First-principles data

We ran CCSD(T)//ωB97X-D3(BJ) on ion-pair production in the gas phase (e + WF4Cl2 → WF4Cl⁺ + Cl⁻ + e) (remark: not checked against measurements; some of this molecule's thresholds have a large triples correction) and found that its thermochemical threshold energy at 0 K is 8.25 eV. When an O vacancy with added H and F (charge +2; 0.1 Å into the amorphous Al2O3 from the interface; nearest its centre are F at 0.6 Å, H at 1.4 Å and Al at 2.0 Å) in a stack of a-Al2O3-coated a-InGaZnO4 is calculated with PBEsol on HSE06 geometries (remark: atoms' shifts narrowly missed their lab check; one small model of the interface; includes a wider rearrangement of the stack), the initial-state O 1s binding-energy shift caused by the defect (one atom 3.9 Å from the defect's centre) is 0.29 eV. When an O atom (bonded to 2 In and 2 Zn; 2.52 Å from the defect) at an O vacancy with one H 2.2 Å away (charge -1; as H on metal; the missing O was bonded to 2 In and 1 Zn; the metals nearest to the vacant site are In at 1.6 Å, Zn at 1.7 Å, In at 2.4 Å, Ga at 3.3 Å and In at 3.5 Å) in amorphous InGaZnO_x (In/Ga/Zn molar ratio 3/1/1) is calculated with LAK on r2SCAN geometries (remark: such values missed their lab check; a learned potential made the glass; it may ionize in a larger cell; metals trap two of the electrons, and in HSE06 such forms are almost never as stable as charge +1), the quadrupole coupling C_Q of ¹⁷O is -1.71 MHz. We ran HISS on N on the O site in MgO (magnesium oxide) (total spin moment of 1 μB in the 0 charge state and 0 μB in the -1 charge state) (remark: from an extrapolated curve; such barriers missed their lab check, and real ones can be far lower) and found that its Marcus capture barrier (electron capture at charge 0) is 1.91 eV, its classical capture barrier from the configuration-coordinate curves (hole capture at charge -1) is 0.60 eV and its Marcus capture barrier (hole capture at charge -1) is 0.56 eV. We ran PBEsol on r2SCAN geometries on a Zn interstitial in NbN (niobium nitride) (space group P-6m2, No. 187) (remark: not checked against measurements) and found that its solution energy (against bulk Zn) is 8.28 eV. We ran optB88-vdW//rev-vdW-DF2 on H2O2 adsorbed on Ir(111) precovered with 9.7 O per nm² (1.03 nm² cell) (remark: the same calculation in rev-vdW-DF2 missed its lab check on clean surfaces; the layer rearranges into a higher form than its reference, and a lower one may exist; the search may have missed a lower arrangement of the layer) and found that its adsorption energy (negative if bound) is -0.38 eV and its change in adsorption energy from the clean surface (positive if weaker) is 0.28 eV. When a C–Ca defect pair (C_{O}–Ca_{Zr}) in monoclinic zirconia (charge -1, spin 1/2, on the O site with 3 Zr at a mean 2.09 Å, about C1 symmetry, nucleus: C with 1 O at 1.44 Å and 2 Zr at 2.15 to 2.25 Å, part of the defect and with the most spin) is calculated with r2SCAN on HSE06 geometries, the net spin on the atom (in its Voronoi cell) is 0.690 electrons. When a Cl atom (bonded to Ta; Cl-Ta 2.33 Å) of intact adsorbed TaCl5 on bare m-HfO2(001) surface (adsorbed at a surface density of 0.95 × 10¹⁴ per cm²) is calculated with r2SCAN ΔSCF on r2SCAN+rVV10 geometries (remark: its lab check passed, but had no case like this; the surface is metastable, as it has a lower form; at best metastable, as a reacted form is lower), the core-level Cl 2p3/2 binding energy (from the vacuum level of the adsorbate-free surface, calibrated to one measured line) is 204.89 eV. When interstitial H in amorphous In-Sn-Zn oxide (In:Sn:Zn = 1:1:1) (150-atom sample no. 2) is calculated with DD-PBE0 (remark: a learned potential made the glass; not checked against measurements), the transition level below conduction band (+1/-1, between each charge's most stable site, counting only the hydride at -1) is -0.93 eV and the transition level below conduction band (+1/-1, between each charge's most stable site) is -0.43 eV. We ran RPBE on rescaled r2SCAN geometries on C at a vacancy trap on the N sublattice of TiAlN2 (space group I4_1/amd, No. 141) (carbon with 3 Al and 3 Ti in its coordination shell) (remark: not checked against measurements) and found that its binding energy of interstitial C to the vacancy (positive if they attract, without zero-point energy) is 5.93 eV and its binding energy of interstitial C to the vacancy (positive if they attract, with zero-point energy from r2SCAN) is 5.95 eV. We ran HSE06 ΔSCF on r2SCAN+rVV10 geometries on a Si atom (in C5H16NSi2; bonded to N and 3 C) of reacted SiMe3(NHSiMe3) (split into C5H16NSi2 (on Al and N) and CH3 (on Al)) on clean AlN(10-10) slab (adsorbed at a surface density of 0.59 × 10¹⁴ per cm²) (remark: not checked against measurements; other products may be lower) and found that its core-level Si 2p3/2 binding-energy shift (relative to Si bonded to N and 3 C in gaseous SiMe3(NHSiMe3)) is 0.25 eV. We ran r2SCAN meta-GGA on a near-interface Ga dangling bond (3 × N back bonds) with SH added, Si3N4 on polar GaN faces (0.6 Å deep in GaN, interface 1, Ga-face (0001) GaN/Si3N4) (remark: one site in one model; a metastable level in HSE06; the glass itself may hold the carrier; a lower structure may be missing; the passivant also bonds to other atoms; a nearby site is lower; a lower state of another sort isn't counted; its depth differs with its charge; the same calculation in HSE06 missed its lab check) and found that its transition level above valence band of GaN (+2/+1) is 0.51 eV. When the band of the antisymmetric N-H stretch of weakly hydrogen-bonded NH2 bonded to Si (2 modes per cell) at the reacting site after the step N-H* + Mo(NtBu)2(NMe2)2 → N-Mo(NtBu)2(NMe2)* + HNMe2 on β-Si3N4(0001) with NH2 and NH coverages of 6.0 and 6.0 nm⁻² (cell area 1.5 nm²) is calculated with r2SCAN+rVV10 (remark: the product may have lower forms), the mean length of the stretching bonds is 1.011 Å, the Cartesian force constant between the bond's two atoms (along the bond) is 42.0 eV/Å² and the hydrogen-bond length from H to N is 2.35 Å. When an O atom (bonded to 1 In and 2 Ga; 2.89 Å from the defect) at an O vacancy (charge +2; the missing O was bonded to 1 In and 2 Ga; nearest metals Ga at 1.8 Å, Ga at 2.3 Å, In at 2.5 Å, In at 3.1 Å and In at 3.4 Å) in amorphous In-Ga oxide (In:Ga = 1:1) is calculated with LAK on r2SCAN geometries (remark: such values missed their lab check; a learned potential made the glass), the quadrupole coupling C_Q of ¹⁷O is 5.22 MHz. When a Ga atom (with a share of the trapped electrons; neighbours O at 1.86, 1.88 and 2.03 Å; nearest metal Ga at 2.48 Å; 1.64 Å from the defect) at an O vacancy holding one H (charge -1; as H on metal; the missing O was bonded to 1 In, 2 Ga and 1 Zn; nearest metals Ga at 1.6 Å, Ga at 1.6 Å, Zn at 2.1 Å, In at 2.1 Å and In at 3.7 Å) in amorphous In-Ga-Zn oxide (In:Ga:Zn = 2:1:1) is calculated with r2SCAN meta-GGA (remark: a learned potential made the glass; it may ionize in a larger cell; metals trap two of the electrons, and in HSE06 such forms are almost never as stable as charge +1), the gain of s electrons in the atom's sphere (relative to the same atom without the defect) is 0.13. When an O atom (bonded to 1 In and 2 Zn at 1.94 to 2.09 Å) in amorphous In-Zn-O with In:Zn = 1:3 (defect-free quenched configuration #7) is calculated with LAK on r2SCAN geometries (remark: such values missed their lab check; a learned potential made the glass), the quadrupole coupling C_Q of ¹⁷O is -4.49 MHz. We ran vdW-DF2 on HCOOH adsorbed on bare Cu(100) (coverage 0.99 per nm², intact) (remark: the same calculation in r2SCAN+rVV10 missed its lab check) and found that its adsorption energy (negative if bound) is -0.36 eV. We ran r2SCAN+rVV10 on the reaction P=O + HCl → P(Cl)-OH of one molecule with one P=O bond in borophosphosilicate glass (Si28B6P4O75, B:P:Si = 3:2:14) (at one 1.45 Å bond picked as typical, with the attacked P bonded to O at 1.45, O at 1.57, O at 1.57 and O at 1.58 Å, and the double bond's O to 1 P, in the product) (remark: the glass is a bond-switching model) and found that its distance from the attacked P to the double bond's O is 1.63 Å, its distance from the attacked P to the molecule's Cl is 2.09 Å, its distance from the molecule's Cl to the transferred H is 2.52 Å and its distance from the double bond's O to the transferred H is 0.97 Å. We ran PBEsol on HSE06 geometries on an O vacancy (charge 0; 1.7 Å into the amorphous SiO2 from the interface at the C face (000-1) of 4H-SiC; nearest its centre are Si at 1.4 Å, Si at 1.4 Å and O at 2.3 Å) in a stack of 4H-SiC/SiO2 heterostructure formed on the polar faces (model no. 3) (remark: atoms' shifts narrowly missed their lab check; one small model of the interface) and found that its initial-state Si 2p binding-energy shift caused by the defect (one atom 1.4 Å from the defect's centre, the lower in value of 2 sorts there) is -0.19 eV, its initial-state Si 2p binding-energy shift caused by the defect (one atom 1.4 Å from the defect's centre, the higher in value of 2 sorts there) is -0.05 eV, its initial-state O 1s binding-energy shift caused by the defect (one atom 2.3 Å from the defect's centre) is 0.04 eV, its initial-state O 1s binding-energy shift caused by the defect (one atom 2.5 Å from the defect's centre) is 0.01 eV, its initial-state O 1s binding-energy shift caused by the defect (one atom 2.6 Å from the defect's centre) is -0.12 eV and its initial-state O 1s binding-energy shift caused by the defect (one atom 2.7 Å from the defect's centre, the lower in value of 2 sorts there) is -0.08 eV. When an O vacancy with 2 N in place of 2 O beside it near the interface of amorphous ZrO2 on amorphous Al2O3 (0.1 Å into the amorphous Al2O3 from interface 1) is calculated with HISS (remark: one site in one model; involves a charge at which two N have bonded as N2 or its anion; a nearby site is lower; a lower state of another sort isn't counted; includes a wider rearrangement of the stack; an unsure charge correction; the same calculation in HSE06 missed its lab check), the transition level above valence band of amorphous ZrO2 (+6/+4) is 2.75 eV. We ran r2SCAN meta-GGA on Pt diffusion along the coincidence interface of Ru(0001) with Ti-terminated TiN(111) (matched at 16:13 surface cells, rotated by 13.9°, TiN strained by 0.3% and 0.3%) (remark: this method missed its lab check; an idealized interface) and found that its segregation energy from its most stable site in bulk Ru (negative if bound) is -0.69 eV. We ran r2SCAN meta-GGA on vanadium on the Al site in ordered In0.125Al0.875N (space group Cm, No. 8) (ordered compound, not a random alloy, Wyckoff site 4b, 4 × N at d_avg = 1.90 Å) and found that its local moment on the V atom (charge -1, in its PAW sphere) is 2.34 μB. We ran PW6B95-D3(BJ)//ωB97X-D3(BJ) on the gas-phase abstraction WOF4 + SiCl3 → WOF3 + SiCl3F (remark: the same calculation in ωB97M-V missed its lab check on activation energies; strong spin-orbit coupling is left out) and found that its activation enthalpy at 298 K (from separated reactants, doublet path) is 11.4 kJ/mol. We ran HSE06 ΔSCF on r2SCAN+rVV10 geometries on a surface O atom (bonded to 2 In, and to C of the adsorbate; 0.7 Å below the adsorbate-free surface's top heavy atom) beside intact adsorbed HCOOH on In2O3(111) (bixbyite, hydroxylated, bridging OH: 3.4 nm⁻²) (adsorbed at a surface density of 0.56 × 10¹⁴ per cm²) (remark: at best metastable, as a reacted form is lower) and found that its core-level O 1s binding energy (from the vacuum level of the adsorbate-free surface, calibrated to one measured line) is 535.24 eV and its core-level O 1s binding-energy shift (relative to the substrate's own line) is 1.42 eV.